Computed values

DFT (LDA) run on AlGaTe2 (Cm) (remark: doubtful) finished: CBM effective mass = 0.27 m0
BLYP run on CoIr3Ru3 (Cm), ↑↑ spin arrangement finished: average DOS within approximately ±0.4 eV of the Fermi level = 1.191 states/eV per atom, degree of spin polarisation around E_F = -9.58 %, maximum local spin moment = 1.658 μ_B
TASK run on C2H8N2 (P2_1/c), under 4 GPa pressure (remark: doubtful) finished: hole effective mass m_h* harmonically averaged over directions = 1.037 m0
hybrid DFT (HSE06) run on Fe2Al9 (P21/c) (remark: doubtful: it includes the strain energy of another functional's geometry) finished: ΔH_f = -0.03 eV/atom
SevenNet-0 (machine-learned potential) run on Zn7Pd (Fm-3m) (remark: without LO-TO splitting) finished: ω_max(Γ) = 167 cm⁻¹
DFT (PBEsol) run on BiNiNb2 (P2_1/m) finished: cell volume per atom = 17.9 Å3/atom
DFT (PBEsol) run on triclinic copper tungstate (P-1) finished: magnetic moment per atom = 0.16 μB per atom
DFT (LDA) run on Ga2Ni4YLa (P-6m2) finished: cell volume per atom = 16.2 Å3/atom
DFT (PBEsol) run on antiperovskite Co3FeN, +2.4% [110] uniaxial strain finished: density ρ = 8.108 g/cc, mean nearest-neighbor separation = 1.992 Å, shortest bond length from N to its first coordination sphere = 1.834 Å, largest N–ligand distance in the first coordination shell = 1.856 Å, mean transverse strain ε_trans = -0.718 %
hybrid DFT (HSE06) run on Ta2Mn2FeAl (Cmcm) finished: average DOS within approximately ±0.4 eV of the Fermi level = 0.478 states/eV per atom, degree of spin polarisation around E_F = -19.17 %, maximum local spin moment = 2.826 μ_B
DFT (r2SCAN) run on Sn2CoMn3V2 (R3m) finished: Voigt–Reuss–Hill shear modulus = 112.1 GPa, Hill-averaged Young's modulus = 286.8 GPa, elastic stiffness constant C11 = 368.1 GPa, elastic stiffness constant C12 = 142.8 GPa, elastic stiffness constant C13 = 138.8 GPa, elastic stiffness constant C33 = 372.5 GPa
BLYP run on Ta2HfSe4 (C2/m) finished: computed E_g = 0.00 eV